{"compound": "Al10 Nb1 Ru2 Ta1 Ti2", "space_group": "I4/mmm, tetragonal", "method": "r2SCAN", "formation energy per atom [eV/atom]": -0.4}